DFT results

Formula	Case	Theory	Remark	Ground-state-site segregation energy from an interstitial site in bulk IrAl (negative if energetically favourable) [eV]
interstitial H at the Σ3 (111)[1-10] symmetric tilt grain boundary in IrAl with the CsCl structure	one solute atom per 0.62 nm²	PBEsol	not checked against measurements	-1.52